Calculated properties

YCuSi [P-6m2]
functional: r2SCAN
remark: doubtful: it relaxed to a cell whose proportions differ from the given one's by over 8%
density of states within about 0.2 eV of the Fermi level: 0.517 states/eV per atom
mean Fermi velocity: 4.666 10⁵ m/s
Drude plasma energy (mean over directions): 4.309 eV
Drude plasma energy (in the basal plane): 4.620 eV
Drude plasma energy (along c): 3.606 eV
resistivity times mean free path, ρλ (mean over directions): 14.72 10⁻¹⁶ Ω m²